Calculated properties

Compound & Method & Nearest-neighbour Ta_ads–Al_surf distance [Å] & Shortest Ta(adsorbate)–Ta(surface) bond length [Å] & Nearest-neighbour H_ads–Ta_surf distance [Å] & Nearest-neighbour I_ads–Al_surf distance [Å] & Tantalum–hydrogen bond length in the adsorbate [Å] & Longest tantalum-iodine bond length in the adsorbate [Å] \\
\hline
adsorbed TaHI$_{4}$ on Al-terminated Al$_{3}$Ta(110) & rev-vdW-DF2 & 2.65 & 2.88 & 1.85 & 2.70 & 1.88 & 3.12 \\